DFT results

compound; symmetry; case; theory; result
tetragonal Cu4MnTe4; #121; (0 0 1) slab, 5.9 Å thick; HSE06; "DOS within ~0.2 eV of E_F 0.466 states/eV per atom; DOS spin polarization near E_F 17.44 %; largest atomic spin magnetic moment 4.236 μB"
Hf4TaN4; I4/m; (101) surface, 11.4 Å film; N12; DOS within ~0.2 eV of E_F 0.512 states/eV per atom
Ti2NiAl3; -; film, in (10-10) orientation,, ca. 9 Å thick, in the ordered crystal's own setting, outermost Al sites occupied by Pt; r2SCAN; "DOS within ~0.2 eV of E_F 0.571 states/eV per atom; DOS spin polarization near E_F -7.80 %; largest atomic spin magnetic moment 0.981 μB"
Zr4PtGa; P4/mcc; (101) surface, 6.3 Å film; PBEsol; DOS within ~0.2 eV of E_F 1.265 states/eV per atom